First-principles data

r2SCAN+rVV10 predicts that Tl2TeOF4 [Cmcm, no. 63] has a layer exfoliation energy of 19.5 meV/Å², a per-atom exfoliation energy of 53 meV per atom and an ionization potential (IP) of the isolated layer of 6.22 eV.